{"compound": "C9H11AlO2S", "space_group": "P-1, #2", "method": "r²SCAN with spin–orbit coupling", "valence-band spin splitting Δ_v [meV]": 0.00, "valence-band spin-splitting coefficient α [eV Å]": 0.00, "spin splitting of the conduction band [meV]": 0.00, "spin-splitting coefficient α_CB [eV Å]": 0.00}
{"compound": "AlF6Rb3", "space_group": "C2/m, #12", "method": "r²SCAN with spin–orbit coupling", "valence-band spin splitting Δ_v [meV]": 0.00, "valence-band spin-splitting coefficient α [eV Å]": 0.00, "spin splitting of the conduction band [meV]": 0.00, "spin-splitting coefficient α_CB [eV Å]": 0.00}
{"compound": "ZnIn2Se4 (zinc indium selenide)", "space_group": "P3m1, #156", "method": "r²SCAN with spin–orbit coupling", "valence-band spin splitting Δ_v [meV]": 0.00, "spin splitting of the conduction band [meV]": 0.00}
{"compound": "HLa2NTe", "space_group": "I-4m2, #119", "method": "r²SCAN with spin–orbit coupling", "valence-band spin splitting Δ_v [meV]": 0.00, "spin splitting of the conduction band [meV]": 0.00}
{"compound": "F6Fr2RbY", "space_group": "Fm-3m, #225", "method": "r²SCAN with spin–orbit coupling", "valence-band spin splitting Δ_v [meV]": 0.00, "valence-band spin-splitting coefficient α [eV Å]": 0.00, "spin splitting of the conduction band [meV]": 0.00, "spin-splitting coefficient α_CB [eV Å]": 0.00}
{"compound": "AlCuIrTa", "space_group": "F-43m, #216", "method": "r²SCAN with spin–orbit coupling", "valence-band spin splitting Δ_v [meV]": 22, "valence-band spin-splitting coefficient α [eV Å]": 0.22, "spin splitting of the conduction band [meV]": 0.00, "spin-splitting coefficient α_CB [eV Å]": 0.17}
{"compound": "SrUO4 (strontium uranate)", "space_group": "R-3m, #166", "method": "r²SCAN with spin–orbit coupling", "valence-band spin splitting Δ_v [meV]": 0.00, "valence-band spin-splitting coefficient α [eV Å]": 0.00, "spin splitting of the conduction band [meV]": 0.00, "spin-splitting coefficient α_CB [eV Å]": 0.00}
{"compound": "C4H6N4O", "space_group": "P21/c", "method": "r²SCAN with spin–orbit coupling", "valence-band spin splitting Δ_v [meV]": 0.00, "valence-band spin-splitting coefficient α [eV Å]": 0.00, "spin splitting of the conduction band [meV]": 0.00, "spin-splitting coefficient α_CB [eV Å]": 0.00}
{"compound": "CsCuF6", "space_group": "R-3m, #166", "method": "r²SCAN with spin–orbit coupling", "valence-band spin splitting Δ_v [meV]": 0.00, "valence-band spin-splitting coefficient α [eV Å]": 0.00, "spin splitting of the conduction band [meV]": 0.00, "spin-splitting coefficient α_CB [eV Å]": 0.00}
{"compound": "C11H11ClN2O4", "space_group": "P2_1, #4", "method": "r²SCAN with spin–orbit coupling", "valence-band spin splitting Δ_v [meV]": 0.00, "spin splitting of the conduction band [meV]": 0.00}
{"compound": "Ba2SnTe3", "space_group": "C2/c, #15", "method": "r²SCAN with spin–orbit coupling", "valence-band spin splitting Δ_v [meV]": 0.00, "valence-band spin-splitting coefficient α [eV Å]": 0.00, "spin splitting of the conduction band [meV]": 0.00, "spin-splitting coefficient α_CB [eV Å]": 0.00}
{"compound": "C8H9NO2S", "space_group": "P-1, #2", "method": "r²SCAN with spin–orbit coupling", "valence-band spin splitting Δ_v [meV]": 0.00, "valence-band spin-splitting coefficient α [eV Å]": 0.00, "spin splitting of the conduction band [meV]": 0.00, "spin-splitting coefficient α_CB [eV Å]": 0.00}
{"compound": "F10La3Rb", "space_group": "Fm-3m, #225", "method": "r²SCAN with spin–orbit coupling", "valence-band spin splitting Δ_v [meV]": 0.00, "valence-band spin-splitting coefficient α [eV Å]": 0.00, "spin splitting of the conduction band [meV]": 0.00, "spin-splitting coefficient α_CB [eV Å]": 0.00}
{"compound": "Tl2AcBiS4", "space_group": "P2/m", "method": "r²SCAN with spin–orbit coupling", "valence-band spin splitting Δ_v [meV]": 0.00, "valence-band spin-splitting coefficient α [eV Å]": 0.00, "spin splitting of the conduction band [meV]": 0.00, "spin-splitting coefficient α_CB [eV Å]": 0.00}
{"compound": "K3CuO2", "space_group": "P41212", "method": "r²SCAN with spin–orbit coupling", "valence-band spin splitting Δ_v [meV]": 0.00, "spin splitting of the conduction band [meV]": 0.00}
{"compound": "HfK4Se4", "space_group": "P4_2/nmc, #137", "method": "r²SCAN with spin–orbit coupling", "valence-band spin splitting Δ_v [meV]": 0.00, "valence-band spin-splitting coefficient α [eV Å]": 0.00, "spin splitting of the conduction band [meV]": 0.00, "spin-splitting coefficient α_CB [eV Å]": 0.00}
{"compound": "chiolite (Al3F14Na5)", "method": "r²SCAN with spin–orbit coupling", "valence-band spin splitting Δ_v [meV]": 0.00, "valence-band spin-splitting coefficient α [eV Å]": 0.00, "spin splitting of the conduction band [meV]": 0.00, "spin-splitting coefficient α_CB [eV Å]": 0.00}
{"compound": "SiAs2", "space_group": "C2/m", "method": "r²SCAN with spin–orbit coupling", "valence-band spin splitting Δ_v [meV]": 0.00, "valence-band spin-splitting coefficient α [eV Å]": 0.00, "spin splitting of the conduction band [meV]": 0.00, "spin-splitting coefficient α_CB [eV Å]": 0.00}
{"compound": "BiGaRh2S6", "space_group": "P2_1/m, #11", "method": "r²SCAN with spin–orbit coupling", "valence-band spin splitting Δ_v [meV]": 0.00, "valence-band spin-splitting coefficient α [eV Å]": 0.00, "spin splitting of the conduction band [meV]": 0.00, "spin-splitting coefficient α_CB [eV Å]": 0.00}
{"compound": "CdBeTe2", "space_group": "Pmn21", "method": "r²SCAN with spin–orbit coupling", "valence-band spin splitting Δ_v [meV]": 11, "valence-band spin-splitting coefficient α [eV Å]": 0.54, "spin splitting of the conduction band [meV]": 0.00, "spin-splitting coefficient α_CB [eV Å]": 0.18}
{"compound": "1:2 ordered perovskite barium calcium tantalate", "method": "r²SCAN with spin–orbit coupling", "valence-band spin splitting Δ_v [meV]": 0.00, "valence-band spin-splitting coefficient α [eV Å]": 0.00, "split-off gap in the conduction band [eV]": 0.29, "spin splitting of the conduction band [meV]": 0.00, "spin-splitting coefficient α_CB [eV Å]": 0.00}
{"compound": "Bi2Ge2S5", "space_group": "P-3m1, #164", "method": "r²SCAN with spin–orbit coupling", "valence-band spin splitting Δ_v [meV]": 0.00, "valence-band spin-splitting coefficient α [eV Å]": 0.00, "spin splitting of the conduction band [meV]": 0.00, "spin-splitting coefficient α_CB [eV Å]": 0.00}
{"compound": "SrBiAuTe3", "space_group": "P21/m", "method": "r²SCAN with spin–orbit coupling", "valence-band spin splitting Δ_v [meV]": 0.00, "valence-band spin-splitting coefficient α [eV Å]": 0.00, "spin splitting of the conduction band [meV]": 0.00, "spin-splitting coefficient α_CB [eV Å]": 0.00}
{"compound": "B3La2Na3O9", "space_group": "Amm2, #38", "method": "r²SCAN with spin–orbit coupling", "valence-band spin splitting Δ_v [meV]": 0.00, "spin splitting of the conduction band [meV]": 0.00}